## Bi2Zr6O15 (Pc)
DFT (r2SCAN) results
total magnetic moment per atom: 0.00 Bohr magnetons per atom